{"compound": "RaCrS2", "space_group": "P4/nmm", "method": "HSE06", "largest local spin magnetic moment μ_spin [μ_B]": 3.443}
{"compound": "GdTlS2", "space_group": "R-3m", "method": "ωB97X", "calculated bandgap energy [eV]": 6.17}
{"compound": "VFe2Pd6", "space_group": "Fmmm", "method": "PBEsol", "remark": "doubtful", "lowest optical-branch frequency at the BZ center (negative for an imaginary mode) [cm-1]": 121.5}
{"compound": "SrMg3SiN4", "space_group": "Cm", "method": "PBEsol", "remark": "without LO-TO splitting", "maximum zone-center phonon frequency (no LO-TO splitting) [cm-1]": 856}